At the DFT-r2SCAN level, Fe3 Ga1 Rh2 (Immm) shows an incompressibility of 198 GPa.
At the r²SCAN+rVV10 level, Ca1 Ga4 La3 (Pmmn) shows an incompressibility of 46 GPa.
According to DFT-r2SCAN, CsRh8Al6Te2 (P4/mmm) has an incompressibility of 81 GPa.
At the DFT-r2SCAN level, Co1 Ru2 W1 (Cmcm) shows an incompressibility of 295 GPa.
At the r²SCAN+rVV10 level, S2 Si1 (Fdd2) shows an incompressibility of 25 GPa.
At the DFT-r2SCAN level, Al3 Ge1 Ru4 (Pmmm) shows an incompressibility of 228 GPa.
At the DFT-r2SCAN level, Ir10Be3Ga7 (P4mm) shows an incompressibility of 257 GPa.
At the DFT-PBEsol level, BeScAlO4 (Pnma) shows an incompressibility of 203 GPa.
According to DFT-r2SCAN, B18 Ca4 Si3 (I-4m2) has an incompressibility of 127 GPa.
At the r²SCAN+rVV10 level, Cu1 H4 O4 Rb1 (C2/m) shows an incompressibility of 33 GPa.
According to r²SCAN+rVV10, Hf1 O4 Th1 (P2/c) has an incompressibility of 176 GPa.
At the DFT-r2SCAN level, Ge7 Ni12 Sc2 (P-6) shows an incompressibility of 167 GPa.
According to DFT-r2SCAN, Nb4O9(O2) (P1) has an incompressibility of 137 GPa.
At the DFT-r2SCAN level, Ti4Co9Al3 (P4/mmm) shows an incompressibility of 176 GPa.
According to DFT-r2SCAN, Ga2 Mn1 Ru1 (I4/mmm) has an incompressibility of 156 GPa.
At the DFT-r2SCAN level, Mn2CoNiGe2 (P21/m) shows an incompressibility of 120 GPa.
According to DFT-r2SCAN, Bi1 Na1 Ni2 Te2 (P63/mmc) has an incompressibility of 51 GPa.
According to r²SCAN+rVV10, Ru4Zn2SnGe (P4/mmm) has an incompressibility of 221 GPa.
At the DFT-PBEsol level, AcNbO4 (P2/c) shows an incompressibility of 136 GPa.
According to DFT-r2SCAN, Ag1 Ba4 O12 Ta3 (R-3) has an incompressibility of 131 GPa.
At the DFT-r2SCAN level, Cu1 O6 Y3 (P-1) shows an incompressibility of 151 GPa.
According to DFT-r2SCAN, Mg2 Sc1 (P4/nmm) has an incompressibility of 45 GPa.
According to DFT-r2SCAN, Co1 La1 Ni1 S1 Si5 Y2 Zn1 (Pmmn) has an incompressibility of 108 GPa.
According to DFT-r2SCAN, Ge2 Hf2 P1 S1 (P4/nmm) has an incompressibility of 132 GPa.